Computed values

orthorhombic GaAlAsSb (space group Pmm2), -0.5% isotropic strain within the (001) plane by HSE06 => calculated minimum direct band gap 1.018 eV
trigonal SrMg₂H₆ (space group P3̄1m), -0.75% isotropic strain within the (112̄0) plane by vdW-DF-C09 => calculated minimum direct band gap 3.029 eV
trigonal GeS₂ (space group P3₁21), -1.5% isotropic strain within the (0001) plane by PBEsol+SOC => calculated minimum direct band gap 1.940 eV
sulvanite-type Cu₃VTe₄ (space group P4̄3m) by RS-DDH => calculated minimum direct band gap 1.354 eV
rhombohedral CuCN (space group R3m) by GW (G0W0 from r2SCAN) => calculated minimum direct band gap 4.596 eV
cubic BaZrO3 (space group Pm-3m), +2% uniaxial strain along [001] by GW (G0W0 from HSE06) => calculated minimum direct band gap 5.395 eV; vs lab value: unstrained BaZrO3 (cubic perovskite, Pm-3m): smallest direct gap = 5.3 eV (Γ-Γ)
hexagonal BaGeTeO₆ (space group P6̄c2) by HSE06 => calculated minimum direct band gap 5.228 eV
rhombohedral Cd₂Hg₂ZnS₅ (space group R3m), +1.5% isotropic strain within the (0001) plane by DD-RSH-CAM => calculated minimum direct band gap 1.436 eV
tetragonal RbKCaH₄ (space group I4mm) by PBEsol => calculated minimum direct band gap 3.207 eV
orthorhombic CsRbLi₄BiSb (space group Pmm2), at 8 GPa by PBEsol => calculated minimum direct band gap 1.010 eV
rhombohedral YGaO₃ (space group R32) by r2SCAN+D3(BJ)-ATM => calculated minimum direct band gap 4.078 eV
rhombohedral Ba₂BN₂H (space group R3̄m) by HSE06 => calculated minimum direct band gap 3.917 eV
In2SeCl4 (space group I4/mmm) by HSE06 => calculated minimum direct band gap 2.729 eV
Ca2RuH6 (space group Fm-3m), on the lattice of Sr2RuH6 by GW (G0W0 from PBE) => calculated minimum direct band gap 3.684 eV
orthorhombic SnTe₂ (space group Fdd2) by HSE06 => calculated minimum direct band gap 1.613 eV
orthorhombic MgGa₂SiN₄ (space group Pmm2) by HISS => calculated minimum direct band gap 3.900 eV
orthorhombic BaCa₃Te₄ (space group Cmmm) by DSH => calculated minimum direct band gap 2.733 eV
cubic diamond (C), [110]–[001] shear strain: +1.5% by HSE06 => calculated minimum direct band gap 6.782 eV; vs lab value: unstrained C (diamond, Fd-3m): smallest direct gap = 7.02 eV (single crystal, 295 K, reflectance)
hexagonal GeSiC₂ (space group P6̄m2), under uniaxial strain of +1.5% in the [11̄00] direction by rev-vdW-DF2 => calculated minimum direct band gap 1.536 eV
HgZn2Te3 (space group P3m1) by LDA => calculated minimum direct band gap 0.379 eV
hexagonal MgGeS₂ (space group P6₃mc) by r2SCAN+rVV10 => calculated minimum direct band gap 2.348 eV
tetragonal Pb₅S₂Se₃ (space group I4/mmm), -1.5% isotropic strain within the (001) plane by DSH+SOC (remark: doubtful: the gap is so narrow that the bands may be crossed or inverted) => calculated minimum direct band gap 0.105 eV
monoclinic K₂HSCl (space group P2₁/m), at the lattice parameters of K₂HSBr by r²SCAN => calculated minimum direct band gap 3.945 eV
monoclinic TlNaCdO₂ (space group C2/m) by B3LYP => calculated minimum direct band gap 2.436 eV